| crystal | system | theory | remark | result |
|---|---|---|---|---|
| surface-fluorinated bixbyite In2O3(111) (F coverage: 10.1 atoms/nm²) | etch step *InF4 + *O + HF(g) + HF(g) → *InF4-F + *O-H + HF(g) (HF splitting its H-F bond over InF4 and O, with a second HF as the proton's relay), surface unit cell of 1.78 nm² | RPBE//r2SCAN+rVV10 | not checked against measurements; the surface has many forms, and lower ones may exist | ΔE (separated reactants → separated products) -0.21 eV; reaction energy from the separated reactants to the adsorbed products, before desorption -0.76 eV; E_des of the gaseous product 0.54 eV |
| bare NiSi(010), in the setting Pnma, whose b is the shortest axis | surface Si atom (bonded to 4 Ni and Si, and to As of the adsorbate; 0.1 Å above the adsorbate-free surface's top heavy atom) beside reacted AsH3 (split into AsH (on Ni and Si) and 2 × H (on Si)), coverage 0.89 per nm² | r2SCAN on r2SCAN+rVV10 geometries | the thin slab distorts; the surface is metastable, as it has a lower form; other products may be lower | Q_Bader of Si (ground state) 0.51 e; QTAIM charge of Si in the presence of the core hole, including the hole's charge -0.38 e |
| otherwise bare Si(001)-(2×1) | reaction SiH2* → Si* + H2(g) (elimination from an adsorbed fragment; the group's H leaves with one of its own H atoms) bridging the two atoms of one dimer (Si and Si), surface cell area 2.36 nm² | transition-state theory on RPBE//r2SCAN+rVV10 | not checked against measurements; a higher saddle may lie on the way | log10 k (k in s⁻¹) at 400 °C 3.1; log10 k (k in s⁻¹) at 600 °C 5.8; log10 k (k in s⁻¹) at 800 °C 7.5; log10 k (k in s⁻¹) at 1000 °C 8.6 |
| zinc-blende boron monophosphide | interstitial molybdenum atom (Mo_{i}), using elemental reference phases for the atomic chemical potentials | HSE06 | a lower state may be missing; a hybrid suits this metal reservoir poorly; not checked against measurements | formation energy with the Fermi level at midgap 5.98 eV; favored charge state for the Fermi level at the gap center 0.00 e; formation energy (charge +2, Fermi level at VBM) 5.19 eV; formation energy (charge +1, Fermi level at VBM) 5.28 eV; formation energy (charge 0, Fermi level at VBM) 5.98 eV |
| the reaction Ru(PF3)2* → Ru(PF3)* + PF3* on Ru(0001) | - | RPBE//rev-vdW-DF2 | this method puts whole depositions too far uphill; a bond is so stretched that an adsorbate may be little more than its pieces; a ligand is bound by another atom than usual | energy of reaction with all species adsorbed separately -0.52 eV |
| the gas-phase reaction MoOF4 + SiH3OSiOSiH3 → MoO(SiF(OSiH3)2)F3 | second reactant: a molecular model of a twofold Si, which is a silylene; surface modeled: silica | collision theory for hard spheres 5 Å across | not checked against measurements; no saddle was found, and the real rate may be far lower | upper limit to log₁₀ k at 100 °C (high-pressure limit, k in cm³ molecule⁻¹ s⁻¹) -9.6; upper limit to log₁₀ k at 200 °C (high-pressure limit, k in cm³ molecule⁻¹ s⁻¹) -9.5; upper limit to log₁₀ k at 300 °C (high-pressure limit, k in cm³ molecule⁻¹ s⁻¹) -9.5; upper limit to log₁₀ k at 400 °C (high-pressure limit, k in cm³ molecule⁻¹ s⁻¹) -9.5 |
| Hf_Ga + H near the interface of amorphous Al2O3 on amorphous InGa3Zn2O8 | 2.2 Å deep in a-InGa3Zn2O8, measured from interface 1 | HSE06 | one site in one model | total spin magnetization in charge state +2 0.00 μ_B |
| amorphous InGaZnO4 with a low mass density of 5.53 g cm⁻³ | O atom (bonded to 2 Ga and 1 Zn; 1.92 Å from the defect) at interstitial H (charge +1; as a hydroxyl; nearest metals Ga at 2.4 Å, In at 2.7 Å, Ga at 2.8 Å, Zn at 2.9 Å and Ga at 2.9 Å) | LAK on r2SCAN geometries | such values missed their lab check; a learned potential made the glass; the sign means little, as η is near 1 | ¹⁷O quadrupole coupling constant (C_Q) -3.66 MHz |